Calculated properties

We ran SevenNet-l3i5 (machine-learned potential) on Zn substituting for In in InAlPAs [R3m] (1 in 7) and found that its ΔE_sub is -0.05 eV.
We ran DFT-PBEsol on P substituting for O in rutile SnO2 [P42/mnm] (1 in 16) and found that its ΔE_sub is 6.13 eV.
When S-site P (next to 2 Cd and 4 Mg) in ordered Mg0.5Cd0.5S [P4/mmm] (1 in 16) is calculated with DFT-PBEsol, the ΔE_sub is 2.61 eV.
When Zn substituting for Al (next to 1 Al and 3 S) in Al2SeS [P-6m2] (1 in 16) is calculated with PET-OMat-S (machine-learned potential) (remark: doubtful: it includes the strain energy of another functional's geometry), the ΔE_sub is 1.05 eV.
We ran PET-OMat-S (machine-learned potential) on Ti-site vanadium in Ti2CGe MAX phase [P6_3/mmc] (1 in 16) and found that its ΔE_sub is 0.68 eV.
We ran DFT-r2SCAN on Zr-site Ti in ZrSnS4 [P-3m1] (1 in 4) (remark: doubtful: it includes the strain energy of another functional's geometry) and found that its ΔE_sub is 1.12 eV.
We ran r2SCAN+rVV10 on Ga-site In (site 2 of 3) in ordered Ga0.5Al0.5Sb [Pm] (1 in 6) (remark: doubtful: it includes the strain energy of another functional's geometry) and found that its ΔE_sub is 0.09 eV.
When Se-site Bi in WMoS3Se [P3m1] (1 in 4) is calculated with DFT (LDA) (remark: doubtful: it includes the strain energy of another functional's geometry), the ΔE_sub is 2.16 eV.